Computed values

1. amorphous SiO2 with 4.1 OH per 100 Å² of surface, reaction O-H* + MoO2Cl2 → O-MoO2Cl* + HCl at a full inhibitor layer of benzoic acid (bound by PhCOOH + OH* → C7H5O2* + H2O; 3.4 per nm²), A = 1.45 nm² per cell: optB88-vdW//r²SCAN+rVV10 (remark: not checked against measurements; one patch of a glass that a learned potential made; the slab has a lower form) energy of the transition state with respect to the separated reactants 1.02 eV, transition-state energy relative to the adsorbed state 1.59 eV, adsorbed-product state energy with respect to the isolated reactants 0.91 eV, ΔE_rxn (separated reactants → separated products) 0.64 eV